{"formula": "TiCoSi", "sg": "P4/nmm", "case": "neutral Ti vacancy defect, 24 atoms/cell", "xc": "DFT (r2SCAN)", "average outward breathing displacement of the defect's nearest neighbours [Å]": -0.021, "maximum displacement of a host atom from its unrelaxed position [Å]": 0.110}
{"formula": "VPdNi₄", "sg": "F-43m", "case": "neutral vanadium vacancy defect, 24 atoms/cell", "xc": "DFT (r2SCAN)", "average outward breathing displacement of the defect's nearest neighbours [Å]": 0.020, "maximum displacement of a host atom from its unrelaxed position [Å]": 0.029}
{"formula": "Sr₃YZn₄", "sg": "P4/mmm", "case": "neutral Zn vacancy defect (8-fold site), 32 atoms/cell", "xc": "DFT (r2SCAN)", "average outward breathing displacement of the defect's nearest neighbours [Å]": 0.026, "maximum displacement of a host atom from its unrelaxed position [Å]": 0.062}
{"formula": "Cd₄SnS₄Se", "sg": "Cm", "case": "neutral Cd vacancy defect (site 4 of 4), 30 atoms/cell", "xc": "DFT-PBEsol", "average outward breathing displacement of the defect's nearest neighbours [Å]": 0.135, "maximum displacement of a host atom from its unrelaxed position [Å]": 0.155}
{"formula": "La₃VAlS₇", "sg": "P6₃", "case": "neutral S vacancy defect (site 1 of 3), 24 atoms/cell", "xc": "DFT (r2SCAN)", "remark": "not the ground state", "average outward breathing displacement of the defect's nearest neighbours [Å]": -0.357, "maximum displacement of a host atom from its unrelaxed position [Å]": 0.357}
{"formula": "Ag₃Zn₄Al₄", "sg": "P-1", "case": "neutral Zn antisite on the Al site (next to 4 Ag, 3 Al and 5 Zn), 33 atoms/cell", "xc": "DFT (r2SCAN)", "average outward breathing displacement of the defect's nearest neighbours [Å]": -0.009, "maximum displacement of a host atom from its unrelaxed position [Å]": 0.033}
{"formula": "Ti₃V₂CN₄", "sg": "I4mm", "case": "neutral N vacancy defect (site 2 of 4), 50 atoms/cell", "xc": "DFT (r2SCAN)", "average outward breathing displacement of the defect's nearest neighbours [Å]": 0.064, "maximum displacement of a host atom from its unrelaxed position [Å]": 0.208}
{"formula": "Ag₄GeSb₃Te₈", "sg": "R-3m", "case": "neutral Ag vacancy defect (site 1 of 2), 32 atoms/cell", "xc": "DFT (r2SCAN)", "average outward breathing displacement of the defect's nearest neighbours [Å]": 0.079, "maximum displacement of a host atom from its unrelaxed position [Å]": 0.079}
{"formula": "Fr2AgF6", "sg": "Fm-3m", "case": "neutral Fr vacancy, 36-atom cell", "xc": "DFT (r2SCAN)", "average outward breathing displacement of the defect's nearest neighbours [Å]": 0.102, "maximum displacement of a host atom from its unrelaxed position [Å]": 0.116}
{"formula": "NaRhS₂", "sg": "R-3m", "case": "neutral S vacancy defect, 28 atoms/cell", "xc": "DFT (r2SCAN)", "average outward breathing displacement of the defect's nearest neighbours [Å]": -0.036, "maximum displacement of a host atom from its unrelaxed position [Å]": 0.060}
{"formula": "In6N3PAs2", "sg": "Cm", "case": "neutral In vacancy (site 6 of 6), 36-atom cell", "xc": "DFT (r2SCAN)", "average outward breathing displacement of the defect's nearest neighbours [Å]": -0.101, "maximum displacement of a host atom from its unrelaxed position [Å]": 0.856}
{"formula": "CaMg₁₄Zr", "sg": "P-6m2", "case": "neutral Mg vacancy defect (next to 1 Ca, 10 Mg and 1 Zr), 32 atoms/cell", "xc": "DFT (r2SCAN)", "average outward breathing displacement of the defect's nearest neighbours [Å]": -0.140, "maximum displacement of a host atom from its unrelaxed position [Å]": 2.023}